First-principles data

r²SCAN+rVV10 predicts that the reaction Se-Se + H2S → Se-SH + H-Se of one molecule with one Se-Se bond in amorphous phase of GeSe2 (at one 2.34 Å bond picked for a low transition state, with the attacked Se bonded to 1 Se and 1 Ge, and the leaving Se to 1 Se and 1 Ge at an angle of 102° to the bond, in the product) (remark: a learned potential made the glass) has a Bader charge on the attacked Se atom of -0.08 e, a Bader charge q(Se) of the leaving atom of -0.21 e, a net atomic charge of the molecule's S from Bader analysis of -0.12 e and an AIM charge on the hydrogen atom being transferred of -0.02 e.